At the ωB97M-V/SMD//B3LYP-D4 level, the aqueous cleavage of the Ga-O bond of Ga(OH)2(H2O)-OSi(OH)3 (a cluster model of a silicate of Ga) by HCl (3 further explicit waters, etchant at 1 mol/L, its parts already together, a path on which the metal first binds the new group) (remark: this method missed its lab check; includes the metal's uptake of water; the metal may hold too few waters; forms with a further bridge, which can be much lower, were left out) shows a Gibbs energy of the reactant complex relative to the separated reactants (25 °C) of -38.7 kJ/mol.
At the HSE06 on r²SCAN geometries level, AlP (F-43m) with a substitutional selenium concentration of 1.5×10²¹ cm⁻³ (6.25% of the phosphorus sublattice) (regularly spaced neutral dopants, constrained to the pristine r2SCAN cell, no SO coupling) (remark: this method missed its lab check) shows a calculated change in the band gap (undoped host with as many electrons in jellium) of -0.074 eV, an optical effective mass (undoped host with as many electrons in jellium) of 0.433 m_e and a unscreened plasma energy (undoped host with as many electrons in jellium) of 2.20 eV.
At the RPBE//r²SCAN+rVV10 level, the etch step (*N)2(*NH)Si(OCH3) + HCl(g) → (*N)2(*NH)SiCl + CH3OH(g) (HCl replacing OCH3) on NH$_2$/NH-terminated β-Si$_3$N$_4$(0001) (6.0 NH$_2$/nm², 6.0 NH/nm²) (in-plane cell area of 1.50 nm²) (remark: r2SCAN+rVV10 missed its lab check on barriers; a higher saddle may lie on the way; the saddle may be that of another motion) shows a transition-state energy (relative to the separated reactants) of 1.37 eV and a reverse barrier (from the adsorbed products) of 1.57 eV.
According to PBE0-D3(BJ)/SMD//B3LYP-D4, the aqueous cleavage of the In-N bond of InF2(H2O)-NHIn(OH)2(H2O) (a cluster model of InN) by HCl (3 further explicit waters, etchant at 1 mol/L, its parts already together, a path on which the metal first binds the new group) (remark: this method missed its lab check; the change with temperature is unreliable; the metal has fewer neighbors than in many solids, so may react far more easily than its film; the metal may hold too few waters; ωB97M-V's barriers on metals are below measured ones; forms with a further bridge, which can be much lower, were left out) has a log10 of the Eyring rate per bond in s⁻¹ (80 °C, 1 mol/L of preassociated etchant) of 2.4.
At the ωB97M-V/SMD//B3LYP-D4 level, NH$_3$-promoted aqueous hydrolysis of the Si–H bond in a Si(SiH$_3$)$_2$(OH)-H cluster representing silicon (associative pathway, 3 additional explicit waters, etchant concentration 1 mol/L) (remark: this method missed its lab check; no saddle was found, so a constrained structure stands in for it) shows a Gibbs energy of the second transition state relative to the separated reactants (Si-H breaks, 25 °C) of 72.6 kJ/mol.
According to rev-vdW-DF2//r²SCAN+rVV10, the etch step *RuI + *I → RuI2(g) (the Ru is an adatom, and takes I from the terrace) on I-covered Ru(0001) (1.0 I atoms per nm² on the terrace) (cell area 1.01 nm²) (remark: not checked against measurements; its electronic state is in doubt; the initial surface has a lower form) has an activation barrier of 0.10 eV.
At the LAK on r²SCAN geometries level, an O atom (neighbours Ga at 1.84 Å (which has 4 O), Zn at 1.93 Å (4 O), In at 2.21 Å (6 O); 3.0 Å from the defect) at an O vacancy (charge +2; the missing O was bonded to 1 Ga and 3 Zn; nearest metals Zn at 2.0 Å, Zn at 2.0 Å, Ga at 2.2 Å, Zn at 2.8 Å and Ga at 3.0 Å) in amorphous In-Ga-Zn oxide (In:Ga:Zn = 1:3:6) (remark: such values missed their lab check; a learned potential made the glass; includes a lasting rearrangement of the glass; the sign means little, as η is near 1) shows a quadrupole coupling C_Q of ¹⁷O of -3.46 MHz and a field-gradient asymmetry η of 0.96.
According to LAK on r²SCAN geometries, an O atom (bonded to 1 In, 1 Ga and 1 Zn; to 1 In, 2 Ga and 1 Zn without the defect; 2.69 Å from the defect) at interstitial H (charge +1; as a hydroxyl; nearest metals Ga at 2.5 Å, In at 2.6 Å, In at 2.7 Å, In at 2.8 Å and In at 2.8 Å) in amorphous In-Ga-Zn oxide (In:Ga:Zn = 3:2:1) (remark: such values missed their lab check; a learned potential made the glass; the sign means little, as η is near 1) has a quadrupole coupling C_Q of ¹⁷O of -3.38 MHz.
According to PBEsol ΔSCF on r²SCAN+rVV10 geometries, a surface O atom (bonded to 2 La, and to Zr of the adsorbate; 0.2 Å below the adsorbate-free surface's top heavy atom) beside the adsorbed product of the step O-Zr(NMe2)3* + H2O → O-Zr(NMe2)2(OH)* + HNMe2 (earlier: Zr(NMe2)4 binds at O-H and loses NMe2 as HNMe2) on hydroxylated (0001) slab of hexagonal La$_2$O$_3$ (OH coverage: 10.0 nm⁻²) (surface coverage 0.83 nm⁻²) (remark: its lab check passed, but had no case like this; one of several forms of this termination; the surface is metastable, as it has a lower form; the product may have lower forms; a little less sure, as it converged slowly) has a core-level O 1s binding energy (from the vacuum level of the adsorbate-free surface, calibrated to one measured line) of 532.61 eV.
At the DFT-r2SCAN level, Hf on Si's site near the interface of monoclinic HfO2(001) on amorphous SiO2 (4-coordinated site (all O) in amorphous SiO$_2$, 1.6 Å away from interface 2) (remark: one site in one model; includes a wider rearrangement of the stack; not converged with the cell's size; the same calculation in HSE06 missed its lab check) shows an effective correlation energy U (charge -1) of 0.10 eV.
At the DFT-r2SCAN level, the Mn-Mn pair (Mn on Cu's site) in CuAl2 (I4/mcm) (θ phase structure, 96-site supercell, 4.31 Å apart, on lattice sites 4.24 Å apart, sharing 2 host neighbours, antiparallel moments) (remark: the functionals find different magnetic states) shows a magnetic moment of Mn of 2.82 μB.
According to DFT-HSE06, O interstitial near the HfO$_2$–Si(001) interface (0.6 Å into the Si from interface 1, the upper (001) face of Si against HfO2, bonded to 2 Si at charge 0, bonded to 1 Hf + 1 Si at charge -2, Fermi level at the VBM of Si, against O2 molecules) (remark: one site in one model; its depth differs with its charge; not checked against measurements) has a formation energy (charge -2) of 0.08 eV.
At the PBEsol on HSE06 geometries level, silicon incorporated on the hafnium sublattice adjacent to a hydrogen interstitial in ordered Hf$_{0.5}$Zr$_{0.5}$O$_2$ (Pc) (polar orthorhombic phase, Hf and Zr in alternate (001) planes, charge 0, spin 1/2, about C1 symmetry, nucleus: Si with 3 O at 1.64 to 1.66 Å, part of the defect and with the most spin) (remark: this charge is never the stable one) shows a net spin on the atom (in its Voronoi cell) of 0.362 electrons.
According to PBEsol on r²SCAN geometries, cobalt diffusion by exchange with a vacancy in Si$_2$Ti (Fddd) (begun from Co on an Si site and an Si vacancy, lowest pair with Co relocated to an Ti site, axes a < b < c, rich-side chemical potentials capped by the pure elements or spontaneous vacancy formation, competing phases left out) (remark: the same calculation in r2SCAN missed its lab check; an upper bound; diffusion in real samples may be far faster) has an activation energy of diffusion with equilibrium vacancies (Ti-rich) of 2.17 eV and an activation energy of diffusion with equilibrium vacancies (Si-rich) of 3.18 eV.
At the harmonic transition-state theory on optB88-vdW//rev-vdW-DF2 level, the reaction SiF2N(CH3)2* → N(CH3)2* + SiF2* on Si/Ti-terminated Ti5Si3(0001) (remark: the same calculation in rev-vdW-DF2 missed its lab check on barriers; the program warned about an electronic state; the barrier may be too low, as DFT didn't follow the whole path) shows a log10 of the forward rate constant in s⁻¹ (200 °C) of 0.4, a log10 of the forward rate constant in s⁻¹ (300 °C) of 2.7, a log10 of the forward rate constant in s⁻¹ (400 °C) of 4.2 and a log10 of the backward rate constant in s⁻¹ (300 °C, per site at unit coverages) of 2.8.
At the r²SCAN on HSE06 geometries level, F on O's site next to P on Si's site in Si2N2O (Cmc21) (charge +1, spin 1/2, about C1 symmetry, nucleus: O with 2 Si at 1.61 to 1.63 Å, 2.98 Å from the atom with the most spin) shows a quadrupole coupling eQVzz/h of ¹⁷O of -4.97 MHz and a net spin on the atom (in its Voronoi cell) of 0.029 electrons.